Simulation summary

| compound | space group | functional | electronic DOS in a window of about ±0.2 eV centered on the Fermi energy [states/eV per atom] |
|---|---|---|---|
| scandium aluminum germanide ScAlGe | #63 | MVS | 0.258 |